r2SCAN+rVV10 with HSE06 band edges run on Pt3Sn(111)/1L-MoSe2 junction (remark: this method failed a lab check: a barrier's change between two contacts, against spectra) finished: φBn = 0.828 eV, φBp = 0.977 eV
r2SCAN with hybrid band edges run on a-Sr0.7Zr0.3O1.3/1L-WS2 heterojunction (remark: a learned potential made the glass; this method failed its lab check) finished: conduction-band edge of the insulator above that of the semiconductor = 3.346 eV, valence-band edge of the semiconductor above that of the insulator = -0.35 eV
r2SCAN+rVV10 with HSE06 band edges run on CsCl-type TbZn(110) on rhombohedral RbSmO2(10-14) (remark: this method failed a lab check: a barrier's change between two metals on one substrate; 4f levels left out) finished: φBn = 0.40 eV, φBp = 4.48 eV
r2SCAN+rVV10 with HSE06 band edges run on monoclinic Ni3Sn4(20-1) on orthorhombic YCuS2(001) (remark: this method failed a lab check: a barrier's change between two metals on one substrate) finished: φBn = 1.06 eV, φBp = 1.59 eV
r2SCAN with HSE06 band edges run on interface between TaSn2 and InGaP2(001) (remark: this method failed its lab check) finished: φBn = 0.95 eV, φBp = 0.79 eV
r2SCAN+rVV10 with HSE06 band edges run on Pm-3m FeNi3(111) on P63/mmc Al5C3N(0001) (remark: this method failed a lab check: a barrier's change between two metals on one substrate) finished: φBn = 0.66 eV, φBp = 1.64 eV
r2SCAN+rVV10 with HSE06 band edges run on Zn(0001) on a rutile-type SiO2(100) substrate finished: φBn = 1.91 eV
r2SCAN with HSE06 band edges run on interface between Pd3B and O-terminated diamond(100) (remark: this method failed its lab check) finished: φBn = 1.88 eV, φBp = 3.42 eV
r2SCAN with hybrid band edges run on amorphous Ga2Zr2O7 on GaN (remark: a learned potential made the glass; this method failed a lab check: barrier for electrons) finished: conduction-band edge of the insulator above that of the semiconductor = 1.36 eV
r2SCAN with HSE06 band edges run on Sn on diamond(001) (remark: this method failed its lab check) finished: φBn = 4.49 eV, φBp = 0.80 eV
r2SCAN with hybrid band edges run on a-Ta0.9Zr0.1O2.45/4H-SiC heterojunction (remark: a learned potential made the glass; this method failed a lab check: barrier for electrons) finished: conduction-band edge of the insulator above that of the semiconductor = 0.19 eV
r2SCAN+rVV10 with HSE06 band edges run on rhombohedral Pt3Te4(0001) on tetragonal PtS(101) (remark: this method failed a lab check: a barrier's change between two metals on one substrate) finished: φBn = 0.83 eV, φBp = 0.74 eV
r2SCAN+rVV10 with HSE06 band edges run on Ga(010) on a LiNbO3(11−20) substrate finished: φBn = 0.62 eV
r2SCAN+rVV10 with HSE06 band edges run on TiAl(101) on WO3(010) (monoclinic tungsten trioxide structure) finished: φBn = -0.12 eV
r2SCAN+rVV10 with HSE06 band edges run on Pb(111)/1L-PtS2 junction (remark: this method failed a lab check: a barrier's change between two contacts, against spectra) finished: φBn = 0.79 eV, φBp = 1.86 eV
r2SCAN with HSE06 band edges run on PdSi on Si(001), with segregated Mg (remark: this method failed its lab check) finished: φBn = 0.60 eV, φBp = 0.52 eV